{"compound": "A15 IrMo3(111) slab", "method": "r2SCAN", "E_surf [J m⁻²]": 3.05}
{"compound": "chalcopyrite CdSnAs2", "space_group": "I-42d", "system": "(110) surface", "method": "r2SCAN+rVV10", "E_surf [J m⁻²]": 0.68}
{"compound": "SnPb3Te4(12-38) slab", "space_group": "R-3m", "method": "r2SCAN+rVV10", "E_surf [J m⁻²]": 0.39}
{"compound": "ZrHf2N4(130) slab", "space_group": "Cmcm", "method": "r2SCAN+rVV10", "E_surf [J m⁻²]": 2.04}
{"compound": "Pb4Ti2Sb2O13", "space_group": "P1", "system": "(1-11) surface", "method": "r2SCAN+rVV10", "E_surf [J m⁻²]": 1.23}
{"compound": "TaNi9Sb2", "space_group": "P4/mmm", "system": "(001) surface", "method": "r2SCAN", "E_surf [J m⁻²]": 1.48}
{"compound": "ordered AlSb0.5P0.5(211) slab", "space_group": "I-42d", "method": "r2SCAN+rVV10", "E_surf [J m⁻²]": 1.01}
{"compound": "TaRe", "space_group": "Pm-3m", "system": "(211) surface", "method": "r2SCAN", "E_surf [J m⁻²]": 3.69}
{"compound": "As2Te2S", "space_group": "C2/m", "system": "(201) surface", "method": "r2SCAN+rVV10", "E_surf [J m⁻²]": 0.21}
{"compound": "NaKSO4(10-10) slab", "space_group": "P3m1", "method": "r2SCAN", "remark": "perhaps lowered by a distortion", "E_surf [J m⁻²]": 0.39}
{"compound": "monoclinic TaBiBa2O6(111) slab", "method": "r2SCAN", "E_surf [J m⁻²]": 0.56}
{"compound": "LiAsO3(21-31) slab", "space_group": "R3c", "method": "r2SCAN", "remark": "may be polar", "E_surf [J m⁻²]": 0.92}
{"compound": "natroxalate (Na2C2O4)", "system": "(001) face", "method": "r2SCAN", "E_surf [J m⁻²]": 0.32}
{"compound": "ordered Mg0.5Cd0.5GeP2(110) slab", "space_group": "I-4", "method": "r2SCAN", "E_surf [J m⁻²]": 0.78}
{"compound": "beta-WB(111) slab", "method": "r2SCAN", "E_surf [J m⁻²]": 2.32}
{"compound": "Co4FeTh(10-11) slab", "space_group": "P-6m2", "method": "r2SCAN", "E_surf [J m⁻²]": 1.99}
{"compound": "AgPF6", "space_group": "Fm-3m", "system": "(111) surface", "method": "r2SCAN", "remark": "may be polar", "E_surf [J m⁻²]": 0.75}
{"compound": "Cu2AgSbTe4(103) slab", "space_group": "I-42m", "method": "r2SCAN+rVV10", "E_surf [J m⁻²]": 0.45}
{"compound": "Ga8Ni3Y3(123) slab", "space_group": "Immm", "system": "spin polarization neglected", "method": "PBEsol", "E_surf [J m⁻²]": 1.40}
{"compound": "ordered ScTe0.5S0.5(01-18) slab", "space_group": "R3m", "method": "r2SCAN", "E_surf [J m⁻²]": 0.82}
{"compound": "AgSbTe(101) slab", "space_group": "C2/m", "method": "r2SCAN+rVV10", "remark": "perhaps lowered by a distortion", "E_surf [J m⁻²]": 0.36}
{"compound": "Mn6ScGe6(20-21) slab", "space_group": "P6/mmm", "method": "r2SCAN", "E_surf [J m⁻²]": 1.51}
{"compound": "Mn5B3(001) slab", "space_group": "I4/mcm", "method": "r2SCAN", "E_surf [J m⁻²]": 2.38}
{"compound": "Ni2MgSc6(110) slab", "space_group": "Immm", "system": "spin polarization neglected", "method": "r2SCAN", "E_surf [J m⁻²]": 1.17}